We ran r²SCAN+rVV10 on a shorted capacitor of polar (Pca21) Hf0.5Zr0.5O2 (001) between Ni(001) electrodes (10 cation planes thick, ordered alloy, fcc Ni strained to fit the film, abrupt single-domain model, polarization counted from cubic fluorite, at the interface that the polarization points away from) (remark: not checked against measurements) and found that its number of contacts from film O to electrode Ni, normalized by interface area is 15.1 per nm², its shortest O(film)–Ni(electrode) distance is 1.87 Å, its mean interfacial bond length between film O and electrode Ni is 1.96 Å, its number of contacts from film Hf to electrode Ni, normalized by interface area is 9.5 per nm², its shortest Hf(film)–Ni(electrode) distance is 2.75 Å and its mean interfacial bond length between film Hf and electrode Ni is 3.15 Å.